Simulation summary

- Ta<sub>2</sub>Ti(110) surface (I4/mmm), 11.6 Å film: r2SCAN+SOC density of states N(E) averaged over approximately E<sub>F</sub> ± 0.2 eV 1.550 states/eV per atom
- YSrF<sub>5</sub> (C2/m): hybrid DFT (HSE06) theoretical E<sub>g</sub> 8.5 eV
- BiScO<sub>4</sub> (P2/c): DFT-PBEsol K<sub>0</sub> 141 GPa
- KSeO<sub>4</sub> (P-1): vdW-DF-cx CBM effective mass 1.41 m₀
- Ga3AlN3As (Pm), In substituting for Ga (site 4 of 6), 1 in 12: hybrid DFT (HSE06) substitution energy 0.3 eV
- SnLiBr<sub>3</sub> (Cmc2<sub>1</sub>): r2SCAN+rVV10 hole eff. mass (directional harmonic avg.) 2.137 m₀
- clinohedrite (CaH<sub>2</sub>ZnSiO<sub>5</sub>): r2SCAN50 theoretical maximum bandgap in the neighbourhood of the Fermi energy 8.969 eV, theoretical energy separation between the highest filled and lowest empty states 8.969 eV
- AlGa<sub>5</sub>P<sub>6</sub> (Pmm2), neutral Al-on-P antisite defect (site 2 of 4), 24-atom cell, from the pure elements: DFT (r2SCAN) (remark: doubtful) formation energy 3.3 eV
- beta-plumbic oxide (P4<sub>2</sub>/mnm), W substitutional on Pb, 1 in 8: DFT-PBEsol substitution energy -5.4 eV
- half-Heusler RuVSb(110) surface, 6.3 Å film: DFT-PBEsol workfunction 4.5 eV
- NbMoS3Se (Pm), sheet, 2 layers: r2SCAN+D3(BJ) (remark: doubtful) workfunction 6.0 eV
- Ga2AlB2P5 (Cm): DFT-PBEsol volume per atom 16 Å³/atom
- Zn<sub>2</sub>Cd<sub>4</sub>S<sub>3</sub>Te<sub>3</sub> (P1), neutral missing Cd atom (site 3 of 4), 24-atom cell: hybrid DFT (HSE06) (remark: doubtful: the run may have ended in a false, metastable or unconverged electronic or spin state) theoretical maximum bandgap in the neighbourhood of the Fermi energy 1.408 eV, theoretical energy separation between the highest filled and lowest empty states 0.000 eV
- ordered Cd<sub>0.6</sub>Hg<sub>0.4</sub>S<sub>0.2</sub>Te<sub>0.8</sub> (P1), In substitutional on Cd (next to 4 Te), 1 in 9: hybrid DFT (HSE06) theoretical maximum bandgap in the neighbourhood of the Fermi energy 0.546 eV, theoretical energy separation between the highest filled and lowest empty states 0.000 eV
- FeMnSi<sub>2</sub> (P4/mmm), neutral Fe-on-Mn antisite defect, 32-atom cell: r2SCAN+rVV10 (remark: doubtful: a missing or small moment may come from starting with too little spin, or none) density of states N(E) averaged over approximately E<sub>F</sub> ± 0.4 eV 0.664 states/eV per atom
- Al<sub>2</sub>NbHf<sub>3</sub>C<sub>2</sub> (P3m1), neutral missing Hf atom (site 3 of 3), 32-atom cell: DFT (r2SCAN) average outward breathing displacement of the defect's nearest neighbours 0.100 Å, maximum change in position of a host atom 0.106 Å
- portlandite CaH<sub>2</sub>O<sub>2</sub>, neutral Li interstitial, 70-atom cell, from the pure elements: DFT (r2SCAN) formation energy 1.1 eV
- NiCoRu<sub>2</sub>Ge<sub>4</sub>(010) surface (Cm), 5.6 Å film: DFT (r2SCAN) density of states N(E) averaged over approximately E<sub>F</sub> ± 0.2 eV 0.573 states/eV per atom
- Y2NiAs2 (P63/mmc), (11-20) surface, 8.1 Å film: r2SCAN+rVV10 ionization energy 3.8 eV
- W<sub>4</sub>VNb<sub>5</sub>(101) surface (P4/mmm), 9.4 Å film: DFT (r2SCAN) density of states N(E) averaged over approximately E<sub>F</sub> ± 0.2 eV 0.947 states/eV per atom
- Pd<sub>6</sub>Ca<sub>8</sub>Sr(11-20) surface (R-3), 8.6 Å film: DFT (r2SCAN) average distance from each atom to its closest neighbor 2.782 Å, film thickness (nucleus to nucleus) 6.852 Å, shortest interatomic distance 2.644 Å
- HfCu4Al (F-43m), Au substituting for Cu, 1 in 16: SCAN (remark: doubtful: it includes the strain energy of another functional's geometry) substitution energy -0.3 eV
- RhKRb<sub>2</sub>F<sub>6</sub>(110) surface (Fm-3m), 12.6 Å film: hybrid DFT (HSE06) average distance from each atom to its closest neighbor 2.202 Å, film thickness (nucleus to nucleus) 11.78 Å, shortest interatomic distance 1.951 Å
- Ag4Al (I4/m), (110) surface, 4.5 Å film: WC (remark: doubtful) density of states N(E) averaged over approximately E<sub>F</sub> ± 0.2 eV 0.327 states/eV per atom